CdNi₂B in C2/m
functional: r2SCAN
density: 8.83 g/cm³
energy above competing phases: 77 meV/atom
cohesive energy: 4.28 eV/atom
states at Fermi level: 0.38 per eV per atom

MnPuF6 in Fm-3m
functional: r2SCAN+U
density: 4.51 g/cm³